| crystal | symmetry | system | method | remark | work function Φ [eV] |
|---|---|---|---|---|---|
| (100) TaRuCo2 surface | I4/mmm, #139 | 9.2 Å film | hybrid DFT (HSE06) | - | 4.40 |
| MgZnBi | - | Bi-site Pb in a sheet, 1 in 8 | PBEsol+SOC | doubtful | 3.96 |
| ZrCoGe | Pnma | (001) surface, 7.1 Å film | DFT-PBEsol | - | 3.67 |
| Co3CuAl2 | P4mm | (110) surface, 7.9 Å film | DFT-PBEsol | - | 4.77 |